{"compound": "GeSi5", "space_group": "#44", "system": "(010) facet, 5.8-Å-thick slab passivated with hydrogen", "method": "PBEsol", "surface energy referenced to the bulk and molecular H2 [J/m^2]": 0.177}
{"compound": "CaBi2", "space_group": "#63", "system": "(001) facet, 11.3 Å thick", "method": "revPBE+D3(BJ)", "electronic density of states near the Fermi level (within about 0.2 eV) [states/eV per atom]": 0.616}
{"compound": "Si4Ge3C", "space_group": "#215", "method": "PBE", "polycrystalline longitudinal elastic wave velocity vl [km/s]": 6.796, "vt (polycrystal) [km/s]": 4.102, "θD^el [K]": 511.0}
{"compound": "InSc3N4", "space_group": "#25", "method": "PBE", "theoretical widest band gap in the vicinity of the Fermi level [eV]": 1.399, "theoretical energy separation between the highest filled and lowest empty states [eV]": 1.399}
{"compound": "TiNbCN", "space_group": "#123", "method": "PET-OMat-S (machine-learned potential)", "atomic volume [Å³/atom]": 10.6}
{"compound": "W2MoSi6", "space_group": "#21", "method": "HSEsol", "theoretical Eg^dir [eV]": 0.988}
{"compound": "h-MgO", "space_group": "#194", "system": "(10-10) facet, 12.1 Å thick", "method": "LDA", "remark": "doubtful: it includes the strain energy of another functional's geometry", "surface formation energy [J/m^2]": 1.34, "expt.": "MgO (Fm-3m): mean surface energy 1 J/m² (298 K, in vacuum)"}
{"compound": "Ni4GeSi3", "space_group": "R3", "system": "Sb substituting for Ge, 1 in 4", "method": "PBEsol", "a [Å]": 6.385, "cell parameter along the c axis [Å]": 8.031, "average bond length at the dopant site (7 nearest neighbors) [Å]": 2.561, "atomic volume change ΔΩ/Ω0 [%]": 2.484}
{"compound": "cubic SrF2", "system": "Sr-site Ag (Ag_Sr), sublattice concentration 1/8", "method": "PBEsol", "total magnetic moment per cell [Bohr magnetons]": 1, "largest local spin magnetic moment μ_spin [Bohr magnetons]": 0.534}
{"compound": "Li2NbBiO6", "space_group": "#148", "system": "(11-20) facet, 7.9 Å thick", "method": "PBE0@PBE", "theoretical Eg^dir [eV]": 3.116}
{"compound": "D022 VAl3", "system": "neutral vacant Al site (Va_Al) (site 2 of 2), supercell of 36 atoms, under vanadium-rich conditions", "method": "PBE", "ΔEf [eV]": 1.82}
{"compound": "laurionite-type HPbOBr", "system": "(100) facet, 3.6 Å thick", "method": "HSE06@PBE", "theoretical Eg^dir [eV]": 3.762}